Calculated properties

formula, case, method, remark, result
CHCC(O)CHC(a) → CCHCO(a) + CHC(a) on the iridium (211) surface, -, harmonic transition-state theory on RPBE//rev-vdW-DF2, -, "log10 of the forward rate constant in s⁻¹ (200 °C) -0.1; log10 of the forward rate constant in s⁻¹ (300 °C) 2.2; log10 of the forward rate constant in s⁻¹ (400 °C) 3.9; log10 of the backward rate constant in s⁻¹ (300 °C, per site at unit coverages) -3.6"
decomposition of surface-bound MoCl₅ to surface-bound MoCl₄ and Cl on Mo(110) with 10.7 coadsorbed Si atoms per nm², 1.12 nm² cell, harmonic transition-state theory on r²SCAN+rVV10//rev-vdW-DF2, "the same calculation in rev-vdW-DF2 missed its lab check on clean surfaces' barriers; an adsorbed state may be short-lived; it may split as it lands; no saddle, as the path falls straight to the products; may be too fast, as any rise to the separated fragments isn't counted", log10 of the forward rate constant in s⁻¹ (200 °C) 9.1; log10 of the forward rate constant in s⁻¹ (300 °C) 9.6; log10 of the forward rate constant in s⁻¹ (400 °C) 10.0
reaction Ru(PhEt)(chd)* + O* → Ru(cyclo[C(CHCH3)CHCHCHCHCH])(chd)* + OH* on Ru(10-11), "PhEt: ethylbenzene, chd: 1,3-cyclohexadiene", harmonic transition-state theory on optB88-vdW//rev-vdW-DF2, the same calculation in rev-vdW-DF2 missed its lab check on barriers, "log10 of the forward rate constant in s⁻¹ (200 °C, per site at unit coverages) -2.6; log10 of the forward rate constant in s⁻¹ (300 °C, per site at unit coverages) 0.2; log10 of the forward rate constant in s⁻¹ (400 °C, per site at unit coverages) 2.1; log10 of the backward rate constant in s⁻¹ (300 °C, per site at unit coverages) -24.0"
OH* dissociation into H* + O* over Si-terminated PtSi(011) (axis order b < a < c), -, harmonic transition-state theory on optB88-vdW//rev-vdW-DF2, the same calculation in rev-vdW-DF2 missed its lab check on barriers, log10 of the forward rate constant in s⁻¹ (200 °C) -2.9; log10 of the forward rate constant in s⁻¹ (300 °C) -0.3; log10 of the forward rate constant in s⁻¹ (400 °C) 1.6
reaction SiH3SiH2SiH2* → SiH2SiH2* + SiH3* on Si/Ti-terminated C54-TiSi2(131) (axes a < b < c), -, harmonic transition-state theory on r²SCAN+rVV10//rev-vdW-DF2, the same calculation in rev-vdW-DF2 missed its lab check on barriers; a bond is so stretched that an adsorbate may be little more than its pieces; the path may not begin at the reactant's pose, log10 of the forward rate constant in s⁻¹ (200 °C) 6.6; log10 of the forward rate constant in s⁻¹ (300 °C) 7.7; log10 of the forward rate constant in s⁻¹ (400 °C) 8.5
Rh(CH₃)Cl₂* → RhCl₂* + CH₃* on Al/Rh-terminated RhAl(110), -, harmonic transition-state theory on rev-vdW-DF2, this method missed its lab check on barriers, "log10 of the forward rate constant in s⁻¹ (200 °C) 5.8; log10 of the forward rate constant in s⁻¹ (300 °C) 6.9; log10 of the forward rate constant in s⁻¹ (400 °C) 7.7; log10 of the backward rate constant in s⁻¹ (300 °C, per site at unit coverages) 4.7"
SiClF₂* → SiClF* + F* on the Si-terminated TaSi₂(10-12) surface, -, harmonic transition-state theory on optB88-vdW//rev-vdW-DF2, the same calculation in rev-vdW-DF2 missed its lab check on barriers, log10 of the forward rate constant in s⁻¹ (200 °C) 9.6; log10 of the forward rate constant in s⁻¹ (300 °C) 10.3; log10 of the forward rate constant in s⁻¹ (400 °C) 10.6
dissociation of adsorbed CH₂ into adsorbed CH and H on Ni/Si-terminated NiSi(010) (b < a < c setting), -, harmonic transition-state theory on r²SCAN+rVV10//rev-vdW-DF2, the same calculation in rev-vdW-DF2 missed its lab check on barriers, "log10 of the forward rate constant in s⁻¹ (200 °C) 4.9; log10 of the forward rate constant in s⁻¹ (300 °C) 6.3; log10 of the forward rate constant in s⁻¹ (400 °C) 7.3; log10 of the backward rate constant in s⁻¹ (300 °C, per site at unit coverages) 6.6"
the reaction OH* → H* + O* on Al-terminated Al3Ti(110), -, harmonic transition-state theory on r²SCAN+rVV10//rev-vdW-DF2, the same calculation in rev-vdW-DF2 missed its lab check on barriers, "log10 of the forward rate constant in s⁻¹ (200 °C) 7.7; log10 of the forward rate constant in s⁻¹ (300 °C) 8.6; log10 of the forward rate constant in s⁻¹ (400 °C) 9.2; log10 of the backward rate constant in s⁻¹ (300 °C, per site at unit coverages) 1.9"
Rh(CH₂CHCH)(CO)₂(a) → Rh(CO)₂(a) + CH₂CHCH(a) on the rhodium (111) surface, -, harmonic transition-state theory on RPBE//rev-vdW-DF2, DFT didn't follow the whole path, "log10 of the forward rate constant in s⁻¹ (200 °C) 7.3; log10 of the forward rate constant in s⁻¹ (300 °C) 8.4; log10 of the forward rate constant in s⁻¹ (400 °C) 9.2; log10 of the backward rate constant in s⁻¹ (300 °C, per site at unit coverages) 9.7"
CH₃CHCH₂* → CH₃CHCH* + H* on the Si-terminated Mo₃Si(110) surface, -, harmonic transition-state theory on RPBE//rev-vdW-DF2, -, "log10 of the forward rate constant in s⁻¹ (200 °C) 6.1; log10 of the forward rate constant in s⁻¹ (300 °C) 7.3; log10 of the forward rate constant in s⁻¹ (400 °C) 8.1; log10 of the backward rate constant in s⁻¹ (300 °C, per site at unit coverages) 8.1; log10 of the reaction probability per collision from the gas (300 °C) -11.4"
transfer of one hydrogen atom from adsorbed NH₂ to the Mo/N-terminated β-Mo₂N(001) surface to leave adsorbed NH, -, harmonic transition-state theory on RPBE//rev-vdW-DF2, -, "log10 of the forward rate constant in s⁻¹ (200 °C) 1.4; log10 of the forward rate constant in s⁻¹ (300 °C) 3.4; log10 of the forward rate constant in s⁻¹ (400 °C) 4.9; log10 of the backward rate constant in s⁻¹ (300 °C, per site at unit coverages) 0.7"
dissociation of adsorbed CH₃C(CH₃)CH₃ into adsorbed CH₃C(CH₂)CH₃ and adsorbed H on the Ru/Si-terminated (110) surface of CsCl-type RuSi, -, harmonic transition-state theory on r²SCAN+rVV10//rev-vdW-DF2, the same calculation in rev-vdW-DF2 missed its lab check on barriers, "log10 of the forward rate constant in s⁻¹ (200 °C) 9.9; log10 of the forward rate constant in s⁻¹ (300 °C) 10.7; log10 of the forward rate constant in s⁻¹ (400 °C) 11.2; log10 of the backward rate constant in s⁻¹ (300 °C, per site at unit coverages) 8.3"
the reaction Ir(cod)* → Ir* + cod* on Al/Ir-terminated IrAl(110), "cod: 1,5-cyclooctadiene", harmonic transition-state theory on RPBE//rev-vdW-DF2, a much lower path may exist; DFT didn't follow the whole path, "log10 of the forward rate constant in s⁻¹ (200 °C) -15.8; log10 of the forward rate constant in s⁻¹ (300 °C) -10.8; log10 of the forward rate constant in s⁻¹ (400 °C) -7.3; log10 of the backward rate constant in s⁻¹ (300 °C, per site at unit coverages) 5.5"
reaction Zr(N(CH3)2)* → Zr* + N(CH3)2* on Si-terminated ZrSi2(021) (axes c < a < b), -, harmonic transition-state theory on optB88-vdW//rev-vdW-DF2, "the same calculation in rev-vdW-DF2 missed its lab check on barriers; the barrier may be too low, as DFT didn't follow the whole path", "log10 of the forward rate constant in s⁻¹ (200 °C) -3.6; log10 of the forward rate constant in s⁻¹ (300 °C) -1.0; log10 of the forward rate constant in s⁻¹ (400 °C) 0.9; log10 of the backward rate constant in s⁻¹ (300 °C, per site at unit coverages) 2.4"
the reaction CH3N(CH3)CHCN(CH3)CH3* → CH3N(CH2)CHCN(CH3)CH3* + H* on Co(0001), -, harmonic transition-state theory on rev-vdW-DF2, this method missed its lab check on barriers, "log10 of the forward rate constant in s⁻¹ (200 °C) 5.2; log10 of the forward rate constant in s⁻¹ (300 °C) 6.6; log10 of the forward rate constant in s⁻¹ (400 °C) 7.6; log10 of the backward rate constant in s⁻¹ (300 °C, per site at unit coverages) 4.0"